{"formula": "Ti3Te5Se", "sg": "#146", "xc": "rev-vdW-DF2", "remark": "doubtful: it includes the strain energy of another functional's geometry", "formation energy per atom [eV per atom]": -0.8}
{"formula": "Sc2HfGa", "sg": "#123", "xc": "SevenNet-l3i5 (machine-learned potential)", "formation energy per atom [eV per atom]": -0.3}